{"formula": "I4/m Nb5Se4(110) on Fm-3m ZrO2(111), fit 3", "xc": "r²SCAN+rVV10", "shortest distance across [Å]": 2.21, "interface dipole [eV]": 0.116}
{"formula": "Fm-3m Rh(100) on Fd-3m MgRh2O4(100)", "xc": "r²SCAN+rVV10", "shortest distance across [Å]": 1.93, "interface dipole [eV]": -0.361}